DFT results

CFe₃Hg in No. 221 was studied in PBE, where its spin polarisation near the Fermi level equals -47.84 % and its largest spin moment on one atom equals 2.203 μB.
A (1 1 0)-oriented surface of B2 CoFe (film thickness 5.9 Å) was studied in PBEsol, where its spin polarisation near the Fermi level equals -52.70 % and its largest spin moment on one atom equals 2.833 μB.